Calculated properties

Task: estimate the B3LYP-D4/C-PCM result for the third transition state in the aqueous cleavage of the Ti-O bond of Ti(OH)F2-OTi(OH)3 (a cluster model of TiO2) by HF with H3O⁺ (3 further explicit waters, etchant at 1 mol/L, its parts already together, a path on which the metal first binds the new group; at this point: Ti-O breaks).
Answer: Ti-O distance (bond to the leaving group) 2.940 Å and magnitude of the imaginary frequency 90 cm-1

Q: What does B3LYP-D4/C-PCM give for the fourth intermediate in the aqueous cleavage of the Ti-O bond of Ti(OSiH3)2(OH)-OSiH3 (a cluster model of a silicate of Ti) by H2O2 (keeping its O-O bond) (3 further explicit waters, etchant at 1 mol/L, a path on which the metal first binds the new group; at this point: with the bond whole and a new group other than water on the metal)?
A: The Ti-O distance (bond to the leaving group) is 1.884 Å.